Ba<sub>6</sub>Ni<sub>5</sub>O<sub>15</sub> (R32), selenium on the nickel site (site 2 of 3), on 1 of 5 sublattice sites / r2SCAN+rVV10 (remark: doubtful: it includes the strain energy of another functional's geometry) / substitution energy E<sub>sub</sub> 0.5 eV
AuAlS<sub>2</sub> (Ibam), mercury on the aluminum site, on 1 of 8 sublattice sites / rev-vdW-DF2 / substitution energy E<sub>sub</sub> 3.2 eV
La3Co2Ni4 (C2/m), Y substituting for La (site 2 of 2), 1 in 9 / GGA-PBEsol / substitution energy E<sub>sub</sub> -0.3 eV
BaUSi<sub>2</sub>O<sub>8</sub> (Cmcm), indium on the silicon site, on 1 of 4 sublattice sites / GGA-PBEsol / substitution energy E<sub>sub</sub> 6.9 eV
ZrPdAg (P4/nmm), vanadium on the zirconium site, on 1 of 8 sublattice sites / LDA (remark: doubtful: it includes the strain energy of another functional's geometry) / substitution energy E<sub>sub</sub> 1.1 eV
Mg3BN3 (P4/mmm), In substituting for B, 1 in 8 / MACE-MPA-0 (machine-learned potential) / substitution energy E<sub>sub</sub> 4.6 eV
LiZrPdAl (F-43m), magnesium on the lithium site, on 1 of 8 sublattice sites / optB88-vdW (remark: doubtful: it includes the strain energy of another functional's geometry) / substitution energy E<sub>sub</sub> 0.9 eV
BaNiGe (Pnma), indium on the germanium site, on 1 of 8 sublattice sites / HSE06 / substitution energy E<sub>sub</sub> 0.9 eV
GaSF, germanium on the gallium site in a sheet, on 1 of 12 sublattice sites / GGA-PBEsol / substitution energy E<sub>sub</sub> 1.9 eV
ordered AlP<sub>0.25</sub>As<sub>0.75</sub> (P-4m2), beryllium on the aluminum site (next to 4 As), on 1 of 16 sublattice sites / r2SCAN+rVV10 (remark: doubtful: it includes the strain energy of another functional's geometry) / substitution energy E<sub>sub</sub> 1.5 eV
Hg2OCl (P-1), In substituting for Hg (2-fold site), 1 in 16 / HSE06 (remark: doubtful: it includes the strain energy of another functional's geometry) / substitution energy E<sub>sub</sub> -0.6 eV
cinnabar (HgS) (P3221), Mo substituting for Hg, 1 in 12 / HSE06 (remark: doubtful: it includes the strain energy of another functional's geometry) / substitution energy E<sub>sub</sub> 1.1 eV
A15 Nb<sub>3</sub>Pt, hafnium on the niobium site, on 1 of 24 sublattice sites / PET-OMat-S (machine-learned potential) / substitution energy E<sub>sub</sub> -0.2 eV
NiAs-type TiSe, lithium on the titanium site, on 1 of 18 sublattice sites / r²SCAN / substitution energy E<sub>sub</sub> -0.5 eV
InGa<sub>5</sub>BAs<sub>7</sub> (R3m), cadmium on the indium site, on 1 of 4 sublattice sites / r²SCAN (remark: doubtful: it includes the strain energy of another functional's geometry) / substitution energy E<sub>sub</sub> 0.7 eV
Sn<sub>2</sub>Te<sub>3</sub> (R-3m), selenium on the tellurium site (3-fold site), on 1 of 21 sublattice sites / LDA (remark: doubtful: it includes the strain energy of another functional's geometry) / substitution energy E<sub>sub</sub> -0.3 eV